Task: estimate the PET-OMat-S (machine-learned potential) result for rhombohedral FeV3TiZr (space group No. 160).
Answer: elastic stiffness coefficient c44 48.96 GPa, polycrystalline Poisson's ratio ν (Hill average) 0.360, longitudinal wave speed c_L in a polycrystal 5.782 km/s, transverse acoustic velocity v_T in polycrystalline form 2.703 km/s and elastic Debye temperature θ_D 366.3 K

Task: estimate the EAM (force field) result for rhombohedral Ni2Cu3Pd2 (space group No. 160).
Answer: elastic stiffness coefficient c44 36.20 GPa, polycrystalline Poisson's ratio ν (Hill average) 0.362, longitudinal wave speed c_L in a polycrystal 4.436 km/s, transverse acoustic velocity v_T in polycrystalline form 2.064 km/s and elastic Debye temperature θ_D 296.7 K

Task: estimate the PET-OMat-S (machine-learned potential) result for rhombohedral Al4Ni2Mn (space group No. 166).
Answer: elastic stiffness coefficient c44 72.08 GPa, polycrystalline Poisson's ratio ν (Hill average) 0.247, longitudinal wave speed c_L in a polycrystal 6.729 km/s, transverse acoustic velocity v_T in polycrystalline form 3.900 km/s and elastic Debye temperature θ_D 541.1 K

Task: estimate the PET-OMat-S (machine-learned potential) result for hexagonal ordered ScP0.5Sb0.5 (space group No. 194) (constrained to the Sc2PBi lattice).
Answer: elastic stiffness coefficient c44 53.50 GPa, polycrystalline Poisson's ratio ν (Hill average) 0.299, longitudinal wave speed c_L in a polycrystal 4.954 km/s, transverse acoustic velocity v_T in polycrystalline form 2.654 km/s and elastic Debye temperature θ_D 312.4 K

Task: estimate the PET-OMat-S (machine-learned potential) result for HgZn3Se3Te (space group P3m1).
Answer: elastic stiffness coefficient c44 17.72 GPa, polycrystalline Poisson's ratio ν (Hill average) 0.319, longitudinal wave speed c_L in a polycrystal 3.485 km/s, transverse acoustic velocity v_T in polycrystalline form 1.795 km/s and elastic Debye temperature θ_D 200.3 K

Task: estimate the MACE-MPA-0+D3(BJ) (machine-learned potential) result for rhombohedral Ni2TiHfSi2 (space group No. 160).
Answer: elastic stiffness coefficient c44 74.97 GPa, polycrystalline Poisson's ratio ν (Hill average) 0.298, longitudinal wave speed c_L in a polycrystal 6.037 km/s, transverse acoustic velocity v_T in polycrystalline form 3.235 km/s and elastic Debye temperature θ_D 438.6 K

Task: estimate the SevenNet-0+D3(BJ) (machine-learned potential) result for rhombohedral BiInCdTe (space group No. 160).
Answer: elastic stiffness coefficient c44 7.78 GPa, polycrystalline Poisson's ratio ν (Hill average) 0.400, longitudinal wave speed c_L in a polycrystal 2.805 km/s, transverse acoustic velocity v_T in polycrystalline form 1.147 km/s and elastic Debye temperature θ_D 116.3 K

Q: What does PET-OMat-S (machine-learned potential) give for tetragonal CoRh2Si (space group No. 139)?
A: The elastic stiffness coefficient c44 is 111.8 GPa, the polycrystalline Poisson's ratio ν (Hill average) is 0.360, the longitudinal wave speed c_L in a polycrystal is 5.506 km/s, the transverse acoustic velocity v_T in polycrystalline form is 2.571 km/s and the elastic Debye temperature θ_D is 369.4 K.

Task: estimate the MACE-MPA-0 (machine-learned potential) result for tetragonal In3Ir4Fe (space group No. 123) (constrained to the FeIr4Al3 lattice).
Answer: elastic stiffness coefficient c44 226.0 GPa, polycrystalline Poisson's ratio ν (Hill average) 0.398, longitudinal wave speed c_L in a polycrystal 5.736 km/s, transverse acoustic velocity v_T in polycrystalline form 2.358 km/s and elastic Debye temperature θ_D 331.7 K

Task: estimate the MACE-MPA-0 (machine-learned potential) result for tetragonal hafnium germanate (HfGeO4) (space group No. 141).
Answer: elastic stiffness coefficient c44 74.19 GPa, polycrystalline Poisson's ratio ν (Hill average) 0.329, longitudinal wave speed c_L in a polycrystal 6.399 km/s, transverse acoustic velocity v_T in polycrystalline form 3.232 km/s and elastic Debye temperature θ_D 473.1 K

Task: estimate the PET-OMAD-S (machine-learned potential) result for rhombohedral Ge3Sn6C (space group No. 160).
Answer: elastic stiffness coefficient c44 18.32 GPa, polycrystalline Poisson's ratio ν (Hill average) 0.327, empirical Vickers hardness estimate 3.141 GPa, longitudinal wave speed c_L in a polycrystal 3.735 km/s, transverse acoustic velocity v_T in polycrystalline form 1.893 km/s and elastic Debye temperature θ_D 210.7 K

Q: What does MACE-MPA-0 (machine-learned potential) give for tetragonal Fe2VTiTa4 (space group No. 123)?
A: The elastic stiffness coefficient c44 is 71.42 GPa, the polycrystalline Poisson's ratio ν (Hill average) is 0.353, the longitudinal wave speed c_L in a polycrystal is 4.963 km/s, the transverse acoustic velocity v_T in polycrystalline form is 2.363 km/s and the elastic Debye temperature θ_D is 316.8 K.